First-principles data

With DFT (LDA), we obtain for ZrGe3O8 (P2/m) (remark: without LO-TO splitting) a highest optical phonon frequency at Γ of 819 1/cm. With DFT (LDA), we obtain for W3NbGeSi7 (I4mm, No. 107) a near-Fermi-level density of states (DOS, window half-width ≈ 0.4 eV) of 0.243 states/eV per atom. Calculations on W3Mo2CrN6 (C2/m, No. 12) (+1.2% biaxial strain parallel to (001)) with r2SCAN+rVV10 yield a near-Fermi-level density of states (DOS, window half-width ≈ 0.4 eV) of 0.376 states/eV per atom, a spin polarisation near the Fermi level of 8.02 % and a maximum local spin moment of 2.555 μ_B. Calculations on BiNO4 (I41/amd) with HSE06@PBE yield a calculated band-gap energy of 4.17 eV.